DFT results

1. TiSnS3Se [P3m1]: rev-vdW-DF2 (remark: doubtful: it includes the strain energy of another functional's geometry) ΔHf -0.9 eV atom⁻¹
2. tungsten molybdenum telluride WMoTe4 [P21/m]: PBE+D3(BJ) ΔHf -0.2 eV atom⁻¹
3. magnesium hafnate [C2/m]: DFT (PBEsol) ΔHf -3.2 eV atom⁻¹
4. TaSiC2 [R3m]: DFT (PBE) ΔHf 0.1 eV atom⁻¹